Simulation summary

## amorphous InGaZnO4 of low density (4.75 g/cm³), O atom (bonded to 1 In, 1 Ga and 1 Zn; 2.98 Å from the defect) at an O vacancy holding two H (charge +2; as one H on metal and a hydroxyl; the missing O was bonded to 2 In, 1 Ga and 1 Zn; nearest metals Zn at 2.0 Å, Ga at 2.1 Å, In at 2.6 Å, In at 2.7 Å and Ga at 3.3 Å)
DFT (r2SCAN) results
remark: such values missed their lab check; a learned potential made the glass; the sign means little, as η is near 1
C_Q(¹⁷O): 4.87 MHz
ηQ: 0.92

## gaseous CH2=NH, name: methanimine
r2SCAN-D4//ωB97X-D3(BJ) results
adiabatic ionization potential: 9.61 eV

## HfO2/SiO2 on Si(001), interstitial H (charge +1; 0.9 Å into the Si from the Si/SiO2 interface at the channel's upper face; nearest its centre are H at 0.0 Å, Si at 1.6 Å and Si at 1.6 Å) in a stack
PBEsol on HSE06 geometries results
remark: atoms' shifts narrowly missed their lab check; one small model of the interface
defect-induced Si 2p BE shift without final-state effects (one atom 1.6 Å from the defect center, lower signed value of the 2 site types there): 0.96 eV
initial-state Si 2p core-electron binding energy shift (ΔCEBE) induced by the defect on one atom lying 1.6 Å from its centre, the higher in value of 2 classes at that radius: 1.08 eV
defect-induced initial-state O 1s binding-energy shift averaged over 2 atoms 2.5 Å from the defect center: 0.77 eV
initial-state Si 2p binding energy shift due to the defect, for a single atom 3.0 Å from the defect centre: 0.32 eV
initial-state O 1s binding energy shift due to the defect, for a single atom 3.1 Å from the defect centre: 0.37 eV
defect-induced Si 2p BE shift without final-state effects (one atom 3.2 Å from the defect center, lower signed value of the 2 site types there): 0.35 eV

## amorphous In-Ga-Zn oxide (In:Ga:Zn = 1:2:1), Zn atom (bonded to 4 O at 1.86 to 2.15 Å), defect-free, quenched sample 3
DFT (r2SCAN) results
remark: such values missed their lab check; a learned potential made the glass; the sign means little, as η is near 1
zinc-67 quadrupolar coupling C_Q: -40.8 MHz
ηQ: 0.97

## HfCoAs (hafnium cobalt arsenide) [Pnma], relaxed using the r2SCAN functional, b the shortest axis and c the longest
LAK + Boltzmann transport with a constant mean free path results
remark: not checked against measurements; its Fermi surface is small, so slight doping could change this greatly
transverse ordinary magnetoresistance Δρ/ρ0 (three-axis mean, B × mean free path = 100 T·nm): 5.4 %
transverse ordinary magnetoresistance Δρ/ρ0 (three-axis mean, B × mean free path = 1000 T·nm): 170 %
longitudinal orbital MR ratio [ρ(B) − ρ(0)]/ρ(0) at Bℓ = 100 T nm, three-axis mean: 0.85 %
longitudinal orbital MR ratio [ρ(B) − ρ(0)]/ρ(0) at Bℓ = 1000 T nm, three-axis mean: 13 %

## substitutional Si on the C site near the SiO2/4H-SiC(11-20) interface, distance to interface 2: 6.8 Å, within 4H-SiC, site coordination: 4 Si
hybrid DFT (HSE06) results
remark: one site in one model; this method missed its lab check
isotropic hyperfine coupling constant A_iso of the 29Si nucleus with the most spin density, charge state +2: 1.1 MHz

## sapphire (aluminum oxide), Mg_Al, charge +1, spin 1, about C1 symmetry, nucleus: O with 3 Al at 1.86 to 2.04 Å, 6.18 Å from the atom with the most spin
hybrid DFT (HSE06) results
¹⁷O isotropic hyperfine coupling constant: -22.6 MHz
anisotropic part b of the ¹⁷O hyperfine interaction (A∥ = a_iso + 2b): -52.4 MHz
¹⁷O quadrupolar coupling constant CQ: -11.5 MHz
quadrupolar asymmetry parameter ηQ: 0.24
net unpaired spin inside the atomic Voronoi polyhedron: 0.659 electrons
atomic s spin population ρs (PAW sphere): 0.010 electrons

## Cu2O(100) surface bearing 5.6 bridging OH groups per nm², representing the native oxide of copper, reaction O-[C3H9Si]* + Ru(EtCp)2 → O-Ru(EtCp)* + [C3H9Si]EtCp (Ru(EtCp)2 = bis(ethylcyclopentadienyl)ruthenium) at a full inhibitor layer of (dimethylamino)trimethylsilane (bound by SiMe3(NMe2) + H* → SiC3H9* + C2H7N; 2.8 per nm²), less one molecule per cell,, 1.43 nm² of surface per supercell
HSE06-D3(BJ)//r2SCAN+rVV10 results
remark: not checked against measurements; from a constrained structure, not a true saddle
ETS relative to the separated reactants: 4.60 eV
activation barrier from the adsorbed state: 5.57 eV